First-principles data

crystal  symmetry  case  functional  remark  result
monoclinic ZrTaSn2S8  P2/m, No. 10  neutral S vacancy defect (site 1 of 4), 24-atom cell, from the pure elements  HSE06+D3(BJ)  doubtful: it includes the strain energy of another functional's geometry  E_f 2.3 eV
tetragonal Ca2Ni3AlSi4  P-4m2, No. 115  neutral Si vacancy defect (site 3 of 3), 30-atom cell  hybrid DFT (HSE06)  -  near-Fermi-level density of states (DOS, window half-width ≈ 0.4 eV) 0.353 states/eV per atom
rhombohedral Zr2AlC  R-3m, No. 166  -  DFT-LDA  -  near-Fermi-level density of states (DOS, window half-width ≈ 0.2 eV) 0.364 states/eV per atom; mean carrier speed at the Fermi energy 4.484 10⁵ m/s
CaLa2Pd  Pnma  -  r2SCAN+rVV10+SOC  doubtful: it includes the strain energy of another functional's geometry  E_f -0.4 eV atom⁻¹
trigonal Hf6CoSe2  P31m, No. 157  substitutional Br on the Se site, 1 in 6  SevenNet-0 (machine-learned potential)  -  substitution energy E_sub 2.0 eV
SnSiGe2  Pmc21  (010) surface, 21.3 Å film, hydrogen-capped  LAK  -  electron affinity (EA) 3.6 eV
monoclinic SrV2MoO8  C2/m, No. 12  -  PBEsol+DMFT  -  largest local d moment surviving at long times in the paramagnet 1.341 Bohr magnetons; largest instantaneous d-shell magnetic moment 1.934 Bohr magnetons
hexagonal Rh2Al5  P6_3/mmc, No. 194  -  DFT (r2SCAN)  -  E_f -0.8 eV atom⁻¹
MnFe3Co3  Fmm2  -  MEAM (force field)  -  atomic volume 11 Å3/atom
monoclinic NbFe2Te3  P2_1/m, No. 11  -  DFT-LDA  doubtful: it includes the strain energy of another functional's geometry  E_f -0.2 eV atom⁻¹
tetragonal RbNaMg2Bi2  P4mm, No. 99  substitutional Li on the Mg site, 1 in 8  DFT (r2SCAN)  doubtful  total spin magnetic moment of the cell 0.333 Bohr magnetons; max. atomic spin moment ms 0.057 Bohr magnetons
cubic NbRuNiAl  F-43m, No. 216  substitutional Fe on the Ru site, 1 in 8  BEEF-vdW  -  near-Fermi-level density of states (DOS, window half-width ≈ 0.4 eV) 0.936 states/eV per atom; spin polarization around the Fermi energy -0.41 %; total spin magnetic moment of the cell 1.197 Bohr magnetons; max. atomic spin moment ms 1.282 Bohr magnetons
tetragonal Ca2Zn4In3Ga  P-4m2, No. 115  neutral Ca-on-In antisite (5-fold site), 30-atom cell, from the pure elements  DFT (r2SCAN)  doubtful: a reported test of magnetic order or of stability may not show what is said of it  E_f 0.6 eV
(110)-oriented orthorhombic Fe2CoPtB2 surface  Fmm2, No. 42  7.4 Å film  DFT (r2SCAN)  -  electron work function 4.5 eV
tetragonal ZrRhAg2  I4/mmm, No. 139  -  SG4  -  elastic constant C13 110.9 GPa; elastic constant C33 218.6 GPa; elastic constant C44 80.50 GPa; Poisson's ratio (Hill) 0.336; aggregate compressional wave velocity VP 4.841 km s⁻¹; shear sound speed (polycrystalline) 2.407 km s⁻¹
(110)-oriented tetragonal Mg5ZnO6 surface  P-4m2, No. 115  11.9 Å film  HSEsol  -  calculated bandgap energy 3.4 eV